Q: What does PBEsol+DMFT give for a neutral Zr vacancy (15-fold site) in Zr10MnSb5 (C2) (32-atom cell)?
A: The largest paramagnetic-state d-shell local moment at long times is 2.912 μ_B and the maximum short-time (τ = 0) d-shell moment is 3.273 μ_B.